First-principles data

decomposition of surface-bound CH3F to surface-bound CH3 and fluorine adatom on Cu(111); harmonic transition-state theory on RPBE//rev-vdW-DF2 (remark: the reactant is unbound in this method, so this means little); log10(k1/s⁻¹), forward step, T = 200 °C: -1.3; log10(k1/s⁻¹), forward step, T = 300 °C: 1.3; log10(k1/s⁻¹), forward step, T = 400 °C: 3.1
Al(CH3)Cl* dissociation into AlCl* and CH3* on the Al/Co-terminated CoAl(110) surface; harmonic transition-state theory on RPBE//rev-vdW-DF2; log10(k1/s⁻¹), forward step, T = 200 °C: 7.6; log10(k1/s⁻¹), forward step, T = 300 °C: 8.3; log10(k1/s⁻¹), forward step, T = 400 °C: 8.7; 300 °C reverse rate constant per site at unit coverages, log10(k/s⁻¹): 7.7
the reaction CH* → C* + H* on Ir(211); harmonic transition-state theory on optB88-vdW//rev-vdW-DF2 (remark: the same calculation in rev-vdW-DF2 missed its lab check on barriers); log10(k1/s⁻¹), forward step, T = 200 °C: 3.9; log10(k1/s⁻¹), forward step, T = 300 °C: 5.5; log10(k1/s⁻¹), forward step, T = 400 °C: 6.7; 300 °C reverse rate constant per site at unit coverages, log10(k/s⁻¹): 5.5
reaction CH3NC(CH3)NCH* + O* → CH3NC(CH3)NC* + OH* on the Ru(10-15) surface; harmonic transition-state theory on r²SCAN+rVV10//rev-vdW-DF2 (remark: the same calculation in rev-vdW-DF2 missed its lab check on barriers); log10 k_fwd (s⁻¹ per site, unit coverages) at 200 °C: -0.6; log10 k_fwd (s⁻¹ per site, unit coverages) at 300 °C: 1.9; log10 k_fwd (s⁻¹ per site, unit coverages) at 400 °C: 3.7; 300 °C reverse rate constant per site at unit coverages, log10(k/s⁻¹): 0.1
reaction Rh(acac)(cod)* → Rh(cod)* + acac* on Rh(111) precovered with 1.3 acac per nm², 1.57 nm² cell, acac: acetylacetonate, cod: 1,5-cyclooctadiene; harmonic transition-state theory on r²SCAN+rVV10//rev-vdW-DF2 (remark: the same calculation in rev-vdW-DF2 missed its lab check on clean surfaces' barriers; the slab's lower magnetic state isn't used; may be too fast, as any rise to the separated fragments isn't counted); log10(k1/s⁻¹), forward step, T = 200 °C: 7.9; log10(k1/s⁻¹), forward step, T = 300 °C: 8.9; log10(k1/s⁻¹), forward step, T = 400 °C: 9.6; log10 of the unblocked reaction probability per gas-surface encounter at 300 °C (no blocking by the layer): 0.0
SiHCH3(a) → SiCH3(a) + H(a) on the Si-terminated (111) face of CoSi2; harmonic transition-state theory on r²SCAN+rVV10//rev-vdW-DF2 (remark: the same calculation in rev-vdW-DF2 missed its lab check on barriers; the barrier may be too low, as DFT didn't follow the whole path); log10(k1/s⁻¹), forward step, T = 200 °C: 4.4; log10(k1/s⁻¹), forward step, T = 300 °C: 5.8; log10(k1/s⁻¹), forward step, T = 400 °C: 6.9; 300 °C reverse rate constant per site at unit coverages, log10(k/s⁻¹): 1.4
the reaction C2* → 2 C* on W(110); harmonic transition-state theory on RPBE//rev-vdW-DF2; log10(k1/s⁻¹), forward step, T = 200 °C: -6.0; log10(k1/s⁻¹), forward step, T = 300 °C: -2.6; log10(k1/s⁻¹), forward step, T = 400 °C: -0.2; 300 °C reverse rate constant per site at unit coverages, log10(k/s⁻¹): 0.2
CC(O)CHC(C)O(ads) → CC(O)CHCO(ads) + C(ads) on Mo(111); harmonic transition-state theory on RPBE//rev-vdW-DF2; log10(k1/s⁻¹), forward step, T = 200 °C: 5.4; log10(k1/s⁻¹), forward step, T = 300 °C: 6.8; log10(k1/s⁻¹), forward step, T = 400 °C: 7.8; 300 °C reverse rate constant per site at unit coverages, log10(k/s⁻¹): 3.1
reaction Ir(Me-amd)* + H* → Ir* + HMe-amd* on Al/Ir-terminated IrAl(110), HMe-amd: N,N'-dimethylacetamidine, Me-amd: N,N'-dimethylacetamidinate; harmonic transition-state theory on optB88-vdW//rev-vdW-DF2 (remark: the same calculation in rev-vdW-DF2 missed its lab check on barriers); log10 k_fwd (s⁻¹ per site, unit coverages) at 200 °C: -2.0; log10 k_fwd (s⁻¹ per site, unit coverages) at 300 °C: 0.2; log10 k_fwd (s⁻¹ per site, unit coverages) at 400 °C: 1.8; 300 °C reverse rate constant per site at unit coverages, log10(k/s⁻¹): 9.9
C6* (chain) → CCCC* + C2* on Si-terminated NiSi2(111), chain-C6: a chain of bare carbon atoms; harmonic transition-state theory on optB88-vdW//rev-vdW-DF2 (remark: the same calculation in rev-vdW-DF2 missed its lab check on barriers; the surface itself rearranges); log10(k1/s⁻¹), forward step, T = 200 °C: -5.9; log10(k1/s⁻¹), forward step, T = 300 °C: -2.4; log10(k1/s⁻¹), forward step, T = 400 °C: 0.1; 300 °C reverse rate constant per site at unit coverages, log10(k/s⁻¹): 7.3
the reaction CHNH* → CNH* + H* on Al-terminated θ-CuAl2(001); harmonic transition-state theory on RPBE//rev-vdW-DF2; log10(k1/s⁻¹), forward step, T = 200 °C: -2.4; log10(k1/s⁻¹), forward step, T = 300 °C: 0.3; log10(k1/s⁻¹), forward step, T = 400 °C: 2.2; 300 °C reverse rate constant per site at unit coverages, log10(k/s⁻¹): 8.6
the reaction Hf(NH)Br2* → Hf(HBr)NBr* on Hf/N-terminated HfN(100); harmonic transition-state theory on r²SCAN+rVV10//rev-vdW-DF2 (remark: the same calculation in rev-vdW-DF2 missed its lab check on barriers; the program warned about an electronic state; probably too high; only an estimate, as no saddle converged); log10(k1/s⁻¹), forward step, T = 200 °C: -20.4; log10(k1/s⁻¹), forward step, T = 300 °C: -14.3; log10(k1/s⁻¹), forward step, T = 400 °C: -10.1; 300 °C reverse rate constant, log10(k/s⁻¹): 11.7
reaction SiI* → I* + Si* on Si-terminated ZrSi2(021) (axes c < a < b); harmonic transition-state theory on RPBE//rev-vdW-DF2; log10(k1/s⁻¹), forward step, T = 200 °C: 5.6; log10(k1/s⁻¹), forward step, T = 300 °C: 6.8; log10(k1/s⁻¹), forward step, T = 400 °C: 7.6; 300 °C reverse rate constant per site at unit coverages, log10(k/s⁻¹): 4.3
decomposition of surface-bound Ni(cyclo-CCHCHCHCH)(CH2CHCH2) to adsorbed Ni(CH2CHCH2) and adsorbed cyclo-CCHCHCHCH on nickel (111); harmonic transition-state theory on r²SCAN+rVV10//rev-vdW-DF2 (remark: the same calculation in rev-vdW-DF2 missed its lab check on barriers; no saddle, and the path may rise further); log10(k1/s⁻¹), forward step, T = 200 °C: 3.0; log10(k1/s⁻¹), forward step, T = 300 °C: 5.0; log10(k1/s⁻¹), forward step, T = 400 °C: 6.4; 300 °C reverse rate constant per site at unit coverages, log10(k/s⁻¹): 13.1
Co(CH2CCH2)(a) → Co(a) + CH2CCH2(a) on the (0001) face of cobalt; harmonic transition-state theory on RPBE//rev-vdW-DF2 (remark: the program warned about an electronic state); log10(k1/s⁻¹), forward step, T = 200 °C: 9.2; log10(k1/s⁻¹), forward step, T = 300 °C: 9.8; log10(k1/s⁻¹), forward step, T = 400 °C: 10.3; 300 °C reverse rate constant per site at unit coverages, log10(k/s⁻¹): 10.5
Al(CH2CHCH2)(C2H5)* dissociation into Al(CH2CHCH2)* and C2H5* on the Al/Rh-terminated RhAl(110) surface; harmonic transition-state theory on rev-vdW-DF2 (remark: this method missed its lab check on barriers; a bond is so stretched that an adsorbate may be little more than its pieces; the path may not begin at the reactant's pose); log10(k1/s⁻¹), forward step, T = 200 °C: 3.8; log10(k1/s⁻¹), forward step, T = 300 °C: 5.5; log10(k1/s⁻¹), forward step, T = 400 °C: 6.7
the reaction NCHCHN* → CHCHN* + N* on Al/Ni-terminated NiAl(110); harmonic transition-state theory on optB88-vdW//rev-vdW-DF2 (remark: the same calculation in rev-vdW-DF2 missed its lab check on barriers); log10(k1/s⁻¹), forward step, T = 200 °C: -5.9; log10(k1/s⁻¹), forward step, T = 300 °C: -2.7; log10(k1/s⁻¹), forward step, T = 400 °C: -0.3; 300 °C reverse rate constant per site at unit coverages, log10(k/s⁻¹): 1.9
reaction Ti(CH3)2Cp2* → Ti(CH3)Cp2* + CH3* on Si-terminated C54-TiSi2(111) precovered with 8.8 Si per nm², 1.82 nm² of surface per periodic cell; harmonic transition-state theory on r²SCAN+rVV10//rev-vdW-DF2 (remark: the same calculation in rev-vdW-DF2 missed its lab check on clean surfaces' barriers; a pose with a barely broken bond is lower; an adsorbed state may be short-lived; the search may have missed a lower arrangement of the layer; may be too fast, as any rise to the separated fragments isn't counted); log10(k1/s⁻¹), forward step, T = 200 °C: 12.2; log10(k1/s⁻¹), forward step, T = 300 °C: 12.2; log10(k1/s⁻¹), forward step, T = 400 °C: 12.1
the reaction SiCl2I2* → SiCl2I* + I* on Si-terminated Mo3Si(110); harmonic transition-state theory on RPBE//rev-vdW-DF2 (remark: the barrier may be too low, as DFT didn't follow the whole path; the saddle is mainly another motion than the bond's breaking); log10(k1/s⁻¹), forward step, T = 200 °C: 10.7; log10(k1/s⁻¹), forward step, T = 300 °C: 11.1; log10(k1/s⁻¹), forward step, T = 400 °C: 11.3; 300 °C reverse rate constant per site at unit coverages, log10(k/s⁻¹): 5.7; log10 of the reactive sticking coefficient at 300 °C: -1.6
the reaction AlH(CH3)2I* → Al(CH3)2I* + H* on Al-terminated Al3Ti(110); harmonic transition-state theory on rev-vdW-DF2 (remark: this method missed its lab check on barriers; a bond is so stretched that an adsorbate may be little more than its pieces); log10(k1/s⁻¹), forward step, T = 200 °C: 11.2; log10(k1/s⁻¹), forward step, T = 300 °C: 11.4; log10(k1/s⁻¹), forward step, T = 400 °C: 11.5
the reaction CH3I* → CH3* + I* on Si-terminated PtSi(011) (axes b < a < c); harmonic transition-state theory on RPBE//rev-vdW-DF2; log10(k1/s⁻¹), forward step, T = 200 °C: 6.4; log10(k1/s⁻¹), forward step, T = 300 °C: 7.4; log10(k1/s⁻¹), forward step, T = 400 °C: 8.1; 300 °C reverse rate constant per site at unit coverages, log10(k/s⁻¹): -12.1; log10 of the reactive sticking coefficient at 300 °C: -8.0
CO(ads) → C(ads) + O(ads) over Si-terminated NbSi2 (10-12); harmonic transition-state theory on optB88-vdW//rev-vdW-DF2 (remark: the same calculation in rev-vdW-DF2 missed its lab check on barriers); log10(k1/s⁻¹), forward step, T = 200 °C: 1.3; log10(k1/s⁻¹), forward step, T = 300 °C: 3.1; log10(k1/s⁻¹), forward step, T = 400 °C: 4.4; log10 of the reactive sticking coefficient at 300 °C: -1.0
surface reaction Al(CH3CH(CH2)CH3)2Cl(ads) → Al(CH3CH(CH2)CH3)Cl(ads) + CH3CH(CH2)CH3(ads) on γ-TiAl(110) with Al termination; harmonic transition-state theory on r²SCAN+rVV10//rev-vdW-DF2 (remark: the same calculation in rev-vdW-DF2 missed its lab check on barriers; no saddle, as the path falls straight to the products; the slab's lower magnetic state isn't used); log10(k1/s⁻¹), forward step, T = 200 °C: 13.0; log10(k1/s⁻¹), forward step, T = 300 °C: 13.0; log10(k1/s⁻¹), forward step, T = 400 °C: 13.0; 300 °C reverse rate constant per site at unit coverages, log10(k/s⁻¹): 11.9; log10 of the reactive sticking coefficient at 300 °C: 0.0
reaction Ni(Me-amd)* → Ni(CH3NC(CH3)NCH2)* + H* on Ni-terminated δ-Ni2Si(100) (axes b < a < c), Me-amd: N,N'-dimethylacetamidinate; harmonic transition-state theory on optB88-vdW//rev-vdW-DF2 (remark: the same calculation in rev-vdW-DF2 missed its lab check on barriers; the barrier may be too low, as DFT didn't follow the whole path); log10(k1/s⁻¹), forward step, T = 200 °C: 4.8; log10(k1/s⁻¹), forward step, T = 300 °C: 6.2; log10(k1/s⁻¹), forward step, T = 400 °C: 7.2; 300 °C reverse rate constant per site at unit coverages, log10(k/s⁻¹): 8.3
elementary step TaI5* + SiH3* → TaI4* + SiH3I* on Si-terminated TaSi2(10-12); harmonic transition-state theory on r²SCAN+rVV10//rev-vdW-DF2 (remark: the same calculation in rev-vdW-DF2 missed its lab check on barriers; close to its periodic image, so may depend on the cell's size; the barrier may be far too high, as the path may not begin at the reactant's lowest pose; further bonds break past the saddle); log10 k_fwd (s⁻¹ per site, unit coverages) at 200 °C: -0.2; log10 k_fwd (s⁻¹ per site, unit coverages) at 300 °C: 2.2; log10 k_fwd (s⁻¹ per site, unit coverages) at 400 °C: 3.8; 300 °C reverse rate constant per site at unit coverages, log10(k/s⁻¹): 1.5
bond-breaking step that turns adsorbed CH3CNHCH2 into adsorbed CH3CNCH2 plus hydrogen adatom on Ni/Si-terminated NiSi(111); harmonic transition-state theory on rev-vdW-DF2 (remark: this method missed its lab check on barriers); log10(k1/s⁻¹), forward step, T = 200 °C: 3.0; log10(k1/s⁻¹), forward step, T = 300 °C: 4.6; log10(k1/s⁻¹), forward step, T = 400 °C: 5.7; 300 °C reverse rate constant per site at unit coverages, log10(k/s⁻¹): 0.8